First-principles data

SrCo6S8 (space group R-3) was studied in r2SCAN-L (remark: doubtful: the average over energy may be far from the value at the Fermi level itself, and can even change the other way), where its mean density of states in a window of roughly ±0.4 eV centred on E_F equals 0.592 states/eV per atom.

Within r²SCAN, Hf4Zr8Ag3Au (space group I4/mmm) is found to have a mean density of states in a window of roughly ±0.4 eV centred on E_F of 0.822 states/eV per atom and an energy relative to the composition-weighted average of HfZr₂Ag and HfZr₂Au in their P4/mmm forms of -1.273 meV/atom.

Substitutional Sr on the Ca site (Sr_Ca) in Ca₂RuZn₃ (space group R3̄m, no. 166) (1/8 substitution) was studied in HSE06, where its mean density of states in a window of roughly ±0.4 eV centred on E_F equals 0.414 states/eV per atom.

InPt₄Sr₂Zn₃ (space group P4̄m2, no. 115) was studied in HSE06, where its mean density of states in a window of roughly ±0.4 eV centred on E_F equals 0.296 states/eV per atom.